formula & space group & case & theory & remark & result \\
\hline
beta-Ga2O3 & C2/m & Fe on Ga's site next to interstitial H, on the Ga site with 6 O neighbours at a mean 2.00 Å, net spin 4 μB at charge +2 and 5 μB at charge +1 & DD-r2SCAN & the pair isn't bound at some charges; such barriers missed their lab check, and real ones can be far lower & classical electron-capture energy barrier from the crossing of the configuration-coordinate curves, initial charge +2 2.30 eV \\
Ge_1 on Cu(110) & - & - & transition-state theory on r2SCAN+rVV10 & this method missed its lab check on barriers & jump rate per path in the next-easiest direction after the easiest at 25 °C 3e-12 s⁻¹; jump rate per path in the next-easiest direction after the easiest at 100 °C 2e-07 s⁻¹; jump rate per path in the next-easiest direction after the easiest at 250 °C 0.061 s⁻¹; jump rate per path in the next-easiest direction after the easiest at 400 °C 67 s⁻¹ \\